First-principles data

At the r2SCAN meta-GGA level, a (100)-oriented surface of GaIn2N5Sc2 (space group C2/m, monoclinic) (9.2 Å slab) shows a surface energy γ of 2.74 J/m².

According to vdW-DF-cx, a (010)-oriented surface of Pt2Ti (space group Immm, orthorhombic) (11.3 Å slab) (remark: doubtful: it includes the strain energy of another functional's geometry) has a surface energy γ of 2.93 J/m².

According to GAM, the (110) surface of InCu3O2 (space group Cmce) (11.4 Å film) (remark: doubtful: it includes the strain energy of another functional's geometry) has a surface energy γ of 0.38 J/m².

At the HISS level, the (10-11) surface of Li2CaAg2As2 (space group R-3m) (11.2 Å film) (remark: doubtful: it includes the strain energy of another functional's geometry) shows a surface energy γ of 0.82 J/m².

At the PET-MAD-S 1.6 (machine-learned potential) level, a (100)-oriented surface of In2ScY2 (space group P4/mbm, tetragonal) (11.7 Å slab) shows a surface energy γ of 1.42 J/m².

According to PET-OMat-S (machine-learned potential), the (10-10) surface of Sc3IrGa2Al3 (space group P-62m) (5.7 Å film) has a surface energy γ of 1.43 J/m².

According to r2SCAN meta-GGA, a (001)-oriented surface of Au8CuIn2 (space group Immm, orthorhombic) (5.9 Å slab) has a surface energy γ of 0.82 J/m².

According to HSE06 hybrid DFT, a (111)-oriented surface of In2Mg6N (space group Fm-3m, cubic) (5.1 Å slab) (remark: doubtful: it includes the strain energy of another functional's geometry) has a surface energy γ of 0.57 J/m².

At the DFT-LDA level, a (110)-oriented surface of GaNi2V (space group P4/mmm, tetragonal) (3.7 Å slab) (remark: doubtful: it includes the strain energy of another functional's geometry) shows a surface energy γ of 2.36 J/m².

At the DFT-LDA level, a (100)-oriented surface of Be2CaN2 (space group I4/mcm, tetragonal) (11.1 Å slab) (remark: doubtful: it includes the strain energy of another functional's geometry) shows a surface energy γ of 2.70 J/m².

At the LAK level, a (001)-oriented surface of Mg3O6W (space group P21/c, monoclinic) (11.3 Å slab) (remark: doubtful: it includes the strain energy of another functional's geometry) shows a surface energy γ of 1.35 J/m².

At the HSEsol level, a (001)-oriented surface of GeTe4Y5 (space group I4/m, tetragonal) (6.0 Å slab) (remark: doubtful: it includes the strain energy of another functional's geometry) shows a surface energy γ of 0.54 J/m².

According to HISS, a (001)-oriented surface of AuCo8 (space group I4/mmm, tetragonal) (5.3 Å slab) (remark: doubtful: it includes the strain energy of another functional's geometry) has a surface energy γ of 1.31 J/m².

At the PET-OMat-S (machine-learned potential) level, a (110)-oriented surface of MoNi2Ti3 (space group P4/mmm, tetragonal) (4.4 Å slab) shows a surface energy γ of 1.89 J/m².

According to MACE-MPA-0+D3(BJ) (machine-learned potential), a (10-10)-oriented surface of Br6CoCs2Sc (space group P-3m1, trigonal) (19.7 Å slab) has a surface energy γ of 0.19 J/m².

According to DFT (PBEsol), a (001)-oriented surface of Ga3Sr2 (space group Cmcm, orthorhombic) (8.6 Å slab) has a surface energy γ of 0.90 J/m².

According to PET-OMat-S (machine-learned potential), a (11-20)-oriented surface of Br6GeTlY (space group P312, trigonal) (14.4 Å slab) has a surface energy γ of 0.13 J/m².

At the r2SCAN meta-GGA level, a (010)-oriented surface of BiCa2MnO6 (space group C2/m, monoclinic) (5.6 Å slab) (remark: not the ground state) shows a surface energy γ of 0.69 J/m².

At the DFT (PBEsol) level, a (0001)-oriented surface of NiPd3Sb8 (space group R-3, rhombohedral) (7.4 Å slab) shows a surface energy γ of 0.99 J/m².

At the r2SCAN+rVV10 level, a (11-20)-oriented surface of CoRu2 (space group P-6m2, hexagonal) (6.6 Å slab) (remark: doubtful: it includes the strain energy of another functional's geometry) shows a surface energy γ of 3.27 J/m².

At the HSE06 hybrid DFT level, a (110)-oriented surface of CoTi4Zn3 (space group P4/mmm, tetragonal) (6.4 Å slab) (remark: doubtful: it includes the strain energy of another functional's geometry) shows a surface energy γ of 1.41 J/m².

According to DFT-LDA, the (110) surface of Sc5Ag4In (space group P4/mmm) (9.6 Å film) (remark: doubtful: it includes the strain energy of another functional's geometry) has a surface energy γ of 1.35 J/m².

According to DFT (PBEsol), a (100)-oriented surface of AlCo2 (space group Cmmm, orthorhombic) (6.0 Å slab) has a surface energy γ of 2.40 J/m².

According to DFT (PBEsol), the (110) surface of Pt5Al (space group P4/mmm) (9.8 Å film) has a surface energy γ of 2.03 J/m².

At the HSE06 hybrid DFT level, a (11-20)-oriented surface of Ni2SbSn (space group P-6m2, hexagonal) (9.8 Å slab) (remark: doubtful: it includes the strain energy of another functional's geometry) shows a surface energy γ of 1.28 J/m².

According to HISS, the (100) surface of SrPd2Au4 (space group I4/mmm) (3.5 Å film) (remark: doubtful: it includes the strain energy of another functional's geometry) has a surface energy γ of 1.15 J/m².

At the mBEEF level, the (010) surface of Y2Se3 (space group C2/c) (12.0 Å film) (remark: doubtful: it includes the strain energy of another functional's geometry) shows a surface energy γ of 0.40 J/m².

According to r2SCAN+rVV10, a (001)-oriented surface of NOSc2 (space group C2/c, monoclinic) (11.1 Å slab) has a surface energy γ of 1.64 J/m².

According to r2SCAN meta-GGA, the (100) surface of Ti2IrGe2 (space group C2/m) (8.7 Å film) has a surface energy γ of 1.78 J/m².

At the HISS level, the (10-10) surface of Mg3RhAg2 (space group P-3m1) (7.8 Å film) (remark: doubtful: it includes the strain energy of another functional's geometry) shows a surface energy γ of 1.24 J/m².

At the PET-OMat-S (machine-learned potential) level, a (100)-oriented surface of Au2MgSc2 (space group P4/mbm, tetragonal) (7.6 Å slab) shows a surface energy γ of 1.33 J/m².

At the optB88-vdW level, a (10-10)-oriented surface of AuCu2Hf3Zn3 (space group P-62m, hexagonal) (6.0 Å slab) (remark: doubtful: it includes the strain energy of another functional's geometry) shows a surface energy γ of 2.55 J/m².